Relaxed structures from a DFT study of interstitial O near the interface of orthorhombic Hf0.5Zr0.5O2(100) on amorphous Al2O3

They can include metastable forms and reference structures, such as a clean host or a free molecule. Learned potentials proposed many of the starting structures, and made any amorphous part.

A periodic cell (Al108Hf50O363Zr50, charge -2), relaxed in HSE06:
571
Lattice="11.3553 11.343 0 -11.2586 11.343 0 0 0 24.4208" pbc="T T T"
O -4.143 15.309 0.029
O -7.689 8.181 0.12
O 3.617 8.173 0.118
O -3.769 8.674 0.106
O 7.541 8.661 0.094
O -6.821 10.783 0.094
O 4.478 10.779 0.087
O -5.055 12.946 0.086
O 6.247 12.946 0.094
O 7.161 15.312 0.052
O 1.379 3.396 0.162
O -2.676 6.103 0.176
O 1.441 14.738 0.171
O -6.557 15.836 0.222
O 4.75 15.842 0.233
O -2.624 17.444 0.173
O -1.231 10.069 0.391
O 10.078 10.069 0.396
O -0.171 6.459 0.516
O -9.494 10.996 0.517
O 1.807 10.989 0.515
O -2.268 13.53 0.495
O 9.021 13.525 0.492
O -0.118 17.804 0.512
Zr 6.405 11.12 0.948
Zr -4.894 11.121 0.952
Zr 4.147 6.384 1.052
Zr -9.351 12.99 1.134
Zr 1.964 12.981 1.133
Zr -2.391 15.586 1.148
Zr 4.197 17.733 1.062
Zr -2.439 4.245 1.157
Zr -0.202 8.312 1.233
Zr -0.153 19.653 1.235
Hf 1.078 5.068 1.419
Hf 1.129 16.41 1.42
Hf -3.749 7.213 1.51
Hf -8.058 9.74 1.466
Hf 3.248 9.735 1.462
Hf -5.722 14.39 1.458
Hf 5.588 14.39 1.468
Hf -3.699 18.556 1.502
Hf -1.385 11.963 1.552
Hf 9.916 11.959 1.558
O -7.482 13.177 1.793
O 3.828 13.176 1.793
O -3.149 10.966 1.956
O 8.151 10.963 1.954
O -0.655 4.052 2.075
O 1.541 8.609 2.068
O -0.609 15.406 2.076
O 1.589 19.963 2.075
O -5.374 6.185 2.236
O 5.927 6.192 2.23
O -1.853 7.928 2.419
O 5.089 10.222 2.45
O -1.807 19.267 2.414
O 0.42 1.145 2.49
O 2.8 5.651 2.517
O -6.216 10.223 2.461
O 0.467 12.494 2.486
O -3.954 14.762 2.548
O 2.848 16.995 2.521
O 7.357 14.761 2.556
O -7.447 8.011 2.736
O 3.856 8.012 2.742
O -5.207 12.57 2.7
O 6.101 12.57 2.707
O 1.628 3.408 2.785
O -2.936 5.672 2.798
O 1.677 14.754 2.783
O -2.894 17.015 2.796
O -0.749 10.301 2.875
O -0.712 21.646 2.886
O 0.387 6.423 3.091
O -4.201 8.556 3.097
O 7.102 8.556 3.09
O -8.654 10.957 3.117
O 2.648 10.957 3.113
O 0.435 17.774 3.086
O -1.859 13.13 3.203
O 9.449 13.13 3.205
O -6.378 15.304 3.204
O 4.931 15.303 3.209
Zr -2.504 9.659 3.716
Zr 8.786 9.66 3.718
Zr -6.908 11.981 3.731
Zr 4.401 11.977 3.732
Zr -0.154 2.892 3.784
Zr 2.117 7.438 3.793
Zr -0.102 14.239 3.781
Zr 2.168 18.78 3.793
Zr -4.709 5.126 3.868
Zr -4.668 16.476 3.862
Hf 3.078 4.091 4.118
Hf -1.414 6.368 4.081
Hf -5.969 8.651 4.093
Hf 5.338 8.655 4.094
Hf -10.5 10.899 4.111
Hf 0.806 10.904 4.111
Hf -3.694 13.191 4.074
Hf 7.613 13.184 4.087
Hf 3.127 15.432 4.117
Hf -1.366 17.714 4.072
O 0.965 8.871 4.649
O -3.567 11.126 4.621
O 7.747 11.125 4.63
O -8.054 13.375 4.628
O 3.245 13.371 4.622
O -1.275 4.344 4.665
O -5.844 6.62 4.699
O 5.466 6.62 4.71
O -1.233 15.689 4.659
O 1.02 20.211 4.654
O 0.165 1.288 5.125
O 2.427 5.836 5.118
O -2.077 8.104 5.085
O -6.605 10.394 5.112
O 4.702 10.394 5.086
O 0.204 12.633 5.12
O 2.476 17.179 5.12
O -2.027 19.447 5.08
O -4.314 14.881 5.171
O 6.996 14.876 5.171
O 1.334 3.55 5.41
O -3.194 5.829 5.378
O -7.73 8.126 5.388
O 3.577 8.134 5.4
O -0.916 10.372 5.442
O -5.439 12.642 5.371
O 5.871 12.636 5.38
O 1.375 14.9 5.397
O -3.152 17.171 5.377
O -0.853 21.711 5.461
O -0.162 6.58 5.805
O -4.659 8.868 5.791
O 6.656 8.868 5.786
O -9.192 11.099 5.83
O -2.405 13.383 5.815
O 8.915 13.374 5.818
O 4.404 15.642 5.835
O -6.89 15.656 5.832
O -0.112 17.926 5.797
O 2.101 11.1 5.852
Zr -2.553 4.079 6.419
Zr 4.234 6.37 6.416
Zr -0.289 8.633 6.413
Zr -4.79 10.906 6.395
Zr 6.498 10.906 6.423
Zr -9.299 13.133 6.416
Zr 2.021 13.143 6.42
Zr -2.494 15.43 6.415
Zr 4.294 17.706 6.411
Zr -0.232 19.976 6.418
Hf 0.968 5.144 6.735
Hf -3.527 7.422 6.714
Hf -1.278 11.967 6.73
Hf 10.031 11.957 6.744
Hf -5.758 14.218 6.746
Hf 1.025 16.494 6.722
Hf -3.467 18.768 6.702
Hf -8.035 9.703 6.754
Hf 3.253 9.705 6.764
Hf 5.525 14.193 6.769
O -5.212 6.278 7.24
O -0.717 3.986 7.306
O 6.078 6.32 7.29
O 1.537 8.594 7.294
O -3.002 10.849 7.309
O 8.32 10.843 7.333
O 3.824 13.046 7.301
O -7.471 13.072 7.306
O -0.67 15.357 7.296
O 1.598 19.947 7.307
O 0.476 1.105 7.733
O 2.744 5.664 7.701
O 5.018 10.224 7.72
O 0.515 12.459 7.725
O 7.314 14.745 7.724
O -3.987 14.766 7.746
O 2.795 17.029 7.706
O -1.707 19.287 7.749
O -1.771 7.948 7.761
O -6.242 10.217 7.795
O -2.839 5.67 7.987
O 3.896 7.948 8.024
O -7.392 7.967 8.011
O -0.706 10.206 8.02
O -5.114 12.516 8.04
O 1.666 14.769 8.024
O -2.8 17.021 7.983
O 1.621 3.391 8.062
O 6.176 12.485 8.072
O -0.604 21.546 8.059
O 0.401 6.272 8.447
O -4.132 8.515 8.441
O 7.215 8.53 8.419
O 0.461 17.647 8.45
O -8.595 10.818 8.505
O -1.837 13.129 8.474
O 9.486 13.129 8.474
O -6.339 15.325 8.479
O 4.969 15.362 8.468
O 2.68 10.77 8.625
Zr -4.658 5.169 9
Zr 2.129 7.367 9.04
Zr -4.604 16.481 9.022
Zr 2.202 18.729 9.025
Zr -0.182 2.868 9.063
Zr -2.48 9.708 9.105
Zr 8.864 9.695 9.117
Zr -6.85 11.933 9.066
Zr -0.101 14.215 9.062
Zr 4.415 11.871 9.197
Hf -10.459 10.818 9.311
Hf 0.758 10.796 9.3
Hf 3.125 4.002 9.38
Hf -1.396 6.416 9.373
Hf 5.453 8.436 9.357
Hf -5.902 8.581 9.423
Hf -3.625 13.194 9.42
Hf 7.664 13.187 9.398
Hf 3.165 15.377 9.352
Hf -1.34 17.71 9.356
O -5.895 6.548 9.83
O 0.852 8.728 9.833
O 3.227 13.405 9.843
O 5.384 6.46 9.873
O 1.041 20.159 9.937
O -1.159 4.399 10.034
O -3.614 11.183 9.951
O 7.805 11.181 10.009
O -8.045 13.305 9.96
O -1.179 15.695 9.986
O 2.49 5.731 10.238
O 0.229 1.192 10.304
O 5.015 10.151 10.299
O 0.261 12.569 10.281
O -4.197 14.933 10.341
O 7.173 14.958 10.259
O 2.547 17.097 10.258
O -1.985 8.135 10.419
O -1.873 19.431 10.406
O -3.212 5.905 10.544
O -6.544 10.343 10.516
O -3.16 17.221 10.548
O 10.352 10.417 10.647
O -1.053 10.452 10.625
O 1.332 3.469 10.726
O -7.735 8.063 10.679
O -5.509 12.715 10.734
O 5.924 12.716 10.7
O 1.381 14.834 10.702
O 3.537 8.066 10.758
O -4.482 8.922 10.992
O 6.959 8.875 10.973
O 8.991 13.394 11.145
O -0.18 6.645 11.179
O -9.165 10.939 11.214
O -2.353 13.354 11.17
O -6.885 15.572 11.213
O 4.505 15.584 11.227
O -0.081 17.928 11.188
O 1.521 10.673 11.288
O 3.736 11.651 11.424
Zr 2.022 12.774 11.491
Zr -2.717 4.153 11.643
Zr -9.367 12.911 11.567
Zr 4.088 6.243 11.723
Zr -0.153 8.808 11.658
Zr 6.533 10.799 11.654
Zr -4.765 10.888 11.708
Zr -2.6 15.492 11.658
Zr 4.199 17.606 11.654
Zr -0.156 20.083 11.658
Hf 0.719 5.033 11.866
Hf 0.901 16.366 11.911
Hf -3.39 7.441 11.964
Hf 3.325 9.786 11.959
Hf -3.336 18.744 11.983
Hf -7.891 9.54 12.123
Hf 10.054 11.958 12.15
Hf -1.183 11.969 12.168
Hf 5.268 13.96 12.24
O -5.381 6.895 12.342
O 5.933 6.868 12.328
Hf -5.934 14.098 12.259
O -0.778 15.443 12.646
O -0.913 4.128 12.672
O 2.235 5.951 12.693
O -2.877 10.729 12.69
O 8.454 10.708 12.706
O -7.853 13.385 12.814
O 3.311 13.614 12.792
O 2.452 17.273 12.755
O 1.586 19.888 12.798
O 0.36 1.641 12.925
O 1.551 8.502 12.856
O 0.487 12.977 12.921
O 7.082 14.661 12.918
O -4.134 14.722 12.974
O -3.029 5.703 13.095
O -1.601 8.089 13.111
O -2.873 17.033 13.111
O -1.535 19.442 13.141
O -0.124 21.698 13.119
O 5.076 9.543 13.166
O -6.075 9.796 13.19
O -0.29 10.316 13.229
O 6.077 12.13 13.217
O -5.185 12.268 13.222
O -7.472 7.735 13.461
O 3.955 7.058 13.848
O -3.873 8.293 13.826
O 7.436 8.307 13.808
O -1.919 1.974 13.899
Al -0.384 2.976 13.936
O 1.295 3.876 13.901
Al 5.691 7.777 13.914
Al -5.647 7.859 13.886
O 2.856 10.434 13.89
O -8.413 10.464 13.904
O -1.791 13.313 13.909
Al -0.252 14.313 13.948
Al -2.556 9.557 14.042
O 1.377 15.303 13.951
O -6.892 15.354 14.04
Al 2.043 7.079 14.105
Al 8.711 9.543 14.068
Al 2.181 18.52 14.062
Al 2.89 3.05 14.207
Al 1.202 9.88 14.21
Al 1.27 21.285 14.194
Al 7.923 14.078 14.336
Al 2.891 14.375 14.276
O 4.472 15.161 14.263
Al -3.296 14.071 14.365
O 0.241 6.355 14.508
O 0.377 17.758 14.502
Al -3.647 5.758 14.74
Al -1.167 7.363 14.742
O -5.379 6.136 14.806
O 6.098 6.115 14.836
Al -4.839 11.674 14.836
Al -3.479 17.059 14.767
Al -1.048 18.748 14.762
Al 6.453 11.653 14.855
Al 4.42 5.501 15.017
Al 4.22 9.908 14.969
Al -7.076 9.96 15.011
O -3.493 10.568 15.246
Al 4.533 16.572 15.243
O 1.564 8.395 15.317
O 7.812 10.571 15.27
O 1.639 19.804 15.296
O -3.267 4.146 15.398
Al 0.878 4.934 15.442
O 2.572 5.712 15.436
O -1.29 9.036 15.438
O -3.101 15.462 15.438
Al 0.976 16.343 15.439
O 2.808 17.199 15.4
O -1.2 20.444 15.415
O 5.341 8.548 15.505
O -6.001 8.56 15.499
O -4.232 13.154 15.483
O 7.019 13.154 15.483
O -0.565 3.84 15.589
O -10.495 11.026 15.637
O -8.867 13.547 15.578
O 2.3 13.517 15.594
O -0.442 15.201 15.62
O -2.411 6.59 15.748
O 0.787 10.954 15.662
O -6.222 11.33 15.812
O 5.057 11.293 15.792
O -2.281 17.964 15.756
O -8.045 9.939 16.532
O 3.258 9.885 16.512
Al -9.566 12.316 16.49
Al 1.666 12.262 16.516
Al -1.994 4.012 16.644
Al -0.293 9.949 16.601
Al -0.207 21.355 16.588
Al -1.858 15.301 16.7
O 4.463 5.07 16.825
Al -3.087 10.304 16.94
Al -5.179 8.162 17.007
Al 6.167 8.159 17.002
Al 2.192 8.634 16.961
Al 8.247 10.318 16.959
O 4.494 16.281 16.992
Al 2.265 20.002 16.956
Al -3.944 13.345 17.183
Al 7.353 13.333 17.18
O 1.202 16.6 17.25
O -2.255 2.346 17.258
O 1.077 5.169 17.28
O -3.451 8.637 17.341
O 7.895 8.652 17.346
O -2.193 13.657 17.333
Al 2.865 5.628 17.396
O 9.842 10.942 17.448
O -4.666 6.476 17.453
O -1.494 10.89 17.452
Al -6.954 11.008 17.491
Al 4.331 10.972 17.472
Al 2.958 17.031 17.49
O -4.561 17.831 17.47
O 0.49 1.427 17.735
Al -2.764 6.883 17.682
O -3.965 11.639 17.739
Al -2.678 18.23 17.677
O 3.017 7.349 17.777
O 0.703 9.157 17.836
O 7.371 11.644 17.762
O 2.813 11.947 17.835
O -8.463 11.991 17.846
O 0.49 12.714 17.783
O -4.851 14.593 17.844
Al -5.359 16.24 17.835
O 3.129 18.748 17.797
O 0.774 20.537 17.818
O -5.959 9.425 17.944
O 5.353 9.405 17.939
O 6.485 14.577 17.891
Al 5.99 16.215 17.927
O -2.361 5.077 18
O -2.218 16.428 18.006
Al -1.178 1.254 18.145
O -1.002 7.134 18.298
Al -1.175 12.51 18.262
O -0.923 18.519 18.28
Al 0.184 5.828 18.638
Al 0.25 17.211 18.62
O -6.201 11.651 19.005
O 5.1 11.657 18.969
Al -9.62 12.42 19.166
Al 1.685 12.416 19.173
O 3.083 5.307 19.252
Al 0.028 8.32 19.322
O 3.138 16.699 19.317
Al 0.095 19.702 19.315
O 1.182 6.972 19.535
Al 6.916 11.433 19.466
Al -4.372 11.455 19.451
O 1.257 18.36 19.505
Al -6.311 9.226 19.625
Al 4.972 9.189 19.61
O -5.417 16.284 19.627
O -3.342 6.807 19.744
Al 3.033 7.204 19.718
O 5.9 16.286 19.692
O -3.269 18.15 19.74
O -1.157 2.065 19.755
O 1.642 2.822 19.763
O -0.503 4.699 19.802
O 3.197 9.179 19.825
O -1.074 13.47 19.8
O 1.719 14.176 19.756
O -0.399 16.087 19.81
Al 3.095 18.598 19.774
O -6.324 7.488 19.886
O 4.964 7.454 19.864
O -8.086 9.21 19.858
Al -2.299 5.128 19.973
O -10.788 11.188 19.981
O 0.521 11.188 20
O -2.476 11.531 19.993
Al -2.217 16.488 19.969
O 8.744 11.476 20.116
Al 3.02 3.872 20.23
O -1.489 8.902 20.152
Al 3.085 15.228 20.25
O -1.423 20.252 20.156
O -3.208 3.679 20.325
Al 6.301 6.448 20.317
O -4.456 12.985 20.343
O -6.832 14.177 20.323
O 4.477 14.178 20.337
O -3.157 15.058 20.311
Al 0.038 3.159 20.41
Al -5.013 6.465 20.359
O -4.897 10.035 20.366
O 6.361 10.012 20.361
Al -6.828 12.424 20.445
Al 4.494 12.418 20.429
O 6.809 12.969 20.359
Al 0.13 14.544 20.424
Al -5.006 14.736 20.441
O -8.504 11.883 20.503
O 2.814 11.869 20.493
Al 6.3 14.72 20.483
Al -2.674 13.337 20.636
Al 8.603 13.283 20.644
Al 2.051 10.227 20.742
Al -1.065 10.587 20.671
Al 10.225 10.604 20.674
Al -9.258 10.246 20.757
O 0.807 8.943 20.983
O 0.875 20.292 20.988
Al -2.41 7.694 21.158
Al -2.354 19.042 21.153
O -2.007 5.987 21.582
O -1.941 17.338 21.584
O 3.027 7.162 21.816
O 3.081 18.521 21.819
O 2.481 4.288 21.928
O 2.543 15.641 21.943
O -3.573 8.714 22.043
O 7.737 8.72 22.033
O 5.038 11.643 21.964
O -6.267 11.652 21.969
O 0.181 2.733 22.121
O -4.902 6.263 22.095
Al -4.997 10.305 22.117
Al 6.307 10.295 22.112
O 0.252 14.099 22.133
O -4.848 17.601 22.063
O -5.053 14.875 22.264
O 6.261 14.873 22.294
Al 0.265 8.106 22.416
O -8.526 10.103 22.426
O 2.783 10.085 22.412
O -1.038 10.568 22.422
O 10.294 10.568 22.427
O -2.543 13.415 22.407
O 8.76 13.405 22.412
Al 0.312 19.464 22.418
O 0.456 6.348 22.455
O 0.513 17.707 22.452
Al 2.117 5.896 22.648
O -6.016 8.899 22.564
O 5.291 8.886 22.564
Al 2.17 17.251 22.654
Al 3.588 8.54 22.805
Al -7.719 8.559 22.814
Al 1.76 2.973 22.909
O -1.448 7.984 22.9
Al 1.827 14.322 22.922
O -1.398 19.334 22.904
Al -4.719 7.789 23.123
Al 6.591 7.777 23.104
Al -7.626 11.489 23.115
Al 3.678 11.478 23.1
Al -1.255 5.994 23.302
Al -1.198 17.343 23.303
Al -1.145 2.461 23.431
Al -2.469 9.578 23.415
Al 8.837 9.578 23.415
O -3.892 10.866 23.402
O 7.409 10.859 23.405
O -8.545 12.946 23.384
O 2.766 12.938 23.385
Al -1.088 13.811 23.428
Al -4 13.854 23.369
Al 7.322 13.851 23.397
Al -5.21 16.332 23.396
Al 6.098 16.334 23.419
O -1.277 4.218 23.784
O 0.804 8.937 23.835
Al 0.232 10.674 23.826
O -1.219 15.567 23.783
O 0.857 20.282 23.844
Al 0.285 22.019 23.834
O -0.179 1.093 24.244
O -0.127 12.432 24.231
O -5.385 6.694 24.347
O 5.922 6.679 24.326
O 2.424 5.824 24.375
O 2.476 17.176 24.379
